DFT results

Calculations on interstitial H near the SiO2/Si0.75Ge0.25(110) interface, with the Si0.75Ge0.25 strained to Si (0.1 Å into the Si0.75Ge0.25 from interface 2, 2 Si neighbours at charge +1, 1 Si at charge -1) with r2SCAN (remark: one site in one model; a metastable level in HSE06; its depth differs with its charge; the same calculation in HSE06 missed its lab check) yield an Et − Ev (+1/0), Si0.75Ge0.25 of 0.37 eV.
Calculations on a near-interfacial H_i defect in a heterostructure of HfO2/SiO2 on Si0.75Ge0.25(001) epitaxially strained to Si (depth 6.6 Å in Si0.75Ge0.25 from interface 4 between its lower (001) face and SiO2, coordinated by 2 Si at q = +1, by 1 Si at q = -1) with TASK (remark: one site in one model; the same calculation in HSE06 missed its lab check) yield an Et − Ev (+1/-1), Si0.75Ge0.25 of 0.38 eV.